Simulation summary

* atomistic model 2 of SiO2 on the (001) surface of silicon, Si atom (bonded to 3 O at 1.64 to 1.65 Å and 1 Si at 2.49 Å; 1.4 Å from the defect's centre; 4.1 Å into the amorphous SiO2 from the interface) at an O vacancy (charge 0; 5.2 Å into the amorphous SiO2 from the interface) in a stack: DFT-HSE06 (remark: one small model of the interface) intrinsic-atomic-orbital (IAO) charge of Si (ground state) 1.39 e